DFT results

Formula & Theory & Remark & Result \\
\hline
1L MoS$_{2}$ supported on ZrTe$_{2}$ & r2SCAN+rVV10 & - & work of separation without relaxation 0.268 J/m2; interlayer distance 3.492 Å; contact work function 5.037 eV; shift of the vacuum level caused by the 2D overlayer 0.012 eV \\
Ge(110) contacted by AuIn$_{2}$ & DFT (r2SCAN) & - & specific interface energy γ$_{i}$ 0.76 J/m2 \\
cubic Pd$_{3}$Sn(100)/tetragonal Ba$_{4}$As$_{2}$O(001) interface & r2SCAN+rVV10 & this method failed a lab check: work of separation & interface separation energy 1.57 J/m2 \\
1L PdSe$_{2}$ supported on RhTe$_{2}$ & r2SCAN+rVV10 with HSE06 band edges & this method failed a lab check: a barrier's change between two contacts, against spectra & electron Schottky barrier 1.218 eV; hole Schottky barrier 1.027 eV \\
ScIr on InGaAs2(001) & r2SCAN with HSE06 band edges & this method failed its lab check & electron Schottky barrier -0.17 eV; hole Schottky barrier 0.69 eV \\
cubic SrN$_{2}$O$_{6}$(100)/rhombohedral MgTiO$_{3}$(10$\bar{1}$4) interface & r2SCAN+rVV10 & - & interface separation energy 0.67 J/m2; shortest distance across the interface 2.09 Å; interface dipole potential 0.38 eV \\
R-3m SrZrN2(10-14) on Cmc21 Ag2GeS3(100) & r2SCAN+rVV10 & - & interface separation energy 0.89 J/m2; shortest distance across the interface 2.21 Å \\
body-centered tetragonal In(001)/orthorhombic YCuS$_{2}$(100) interface & r2SCAN+rVV10 & this method failed a lab check: work of separation & interface separation energy 0.45 J/m2 \\
Fm-3m TiN(100) on I41/amd ZrSiO4(110) & r2SCAN+rVV10 with HSE06 band edges & this method failed a lab check: a barrier's change between two metals on one substrate & electron Schottky barrier 1.26 eV; hole Schottky barrier 5.23 eV \\
trigonal La$_{2}$O$_{3}$(0001) grown on X$_{1}$-La$_{2}$SiO$_{5}$(100) & r2SCAN+rVV10 with HSE06 band edges & - & valence band offset (La$_{2}$O$_{3}$ relative to La$_{2}$SiO$_{5}$) 0.73 eV; conduction band offset (La$_{2}$O$_{3}$ relative to La$_{2}$SiO$_{5}$) -0.23 eV \\
tetragonal HgCdTe$_{2}$(001) [zincblende (100)] grown on tetragonal CaHI(001) & r2SCAN+rVV10 with HSE06 band edges & - & valence band offset (HgCdTe$_{2}$ relative to CaHI) 1.71 eV; conduction band offset (HgCdTe$_{2}$ relative to CaHI) -1.77 eV \\
hexagonal PdTe(10$\bar{1}$0)/rhombohedral CdCN$_{2}$(01$\bar{1}$2) interface & r2SCAN+rVV10 & - & shortest distance across the interface 3.00 Å; interface dipole potential -0.01 eV \\